Computed values

formula	space group	method	result
Sc2InYN4	P4mm, #99	PBEsol	bulk modulus 182 GPa
SrCd2TeO6	R-3, #148	G0W0+BSE	refractive index at 589 nm with excitons 2.000
LaNiAuGa	R3m, #160	r2SCAN	density 9.424 g/cm³; mean distance to the nearest neighbour 2.688 Å; lattice constant a 4.306 Å; lattice constant c 15.28 Å; mean distance from the Au site to its 10 nearest neighbours 2.883 Å
Rb2AgNbO4	I-42m, #121	HSE06	volume 21.0 Å³/atom